Computed values

Within PBEsol, t-ZrO₂:Mg (P42/nmc) with 3.12% Mg on the cation sublattice and 1.56% charge-compensating V_O on the O sublattice (Zr₃₁MgO₆₃ SQS supercell, one configuration, matched to the polar phase's (111) plane at +3% biaxial strain, own lowest-energy orientation) (remark: the same calculation in r2SCAN+rVV10 missed its lab check; the polar phase is strongly distorted; the tetragonal cell is distorted, and is tetragonal only on average) is found to have a ΔE relative to the polar Pca2_1 film of -12.3 meV per formula unit.